Calculated properties

CsSrP (No. 129) by r²SCAN+rVV10 shifted to the HSE06 gap → theoretical optical absorption onset relative to E_g 0.20 eV, direct absorption onset at α = 10 μm⁻¹ 2.75 eV, direct contribution to the absorption coefficient at 589 nm 0.00 per μm, theoretical maximum power conversion efficiency of a 0.5 μm thick solar cell from direct absorption 16.0 %
Sr2BiFeO6 (No. 14) by r²SCAN+U shifted to the HSE06 gap → theoretical optical absorption onset relative to E_g 0.52 eV, direct absorption onset at α = 10 μm⁻¹ 3.01 eV, direct contribution to the absorption coefficient at 589 nm 0.072 per μm, theoretical maximum power conversion efficiency of a 0.5 μm thick solar cell from direct absorption 11.6 %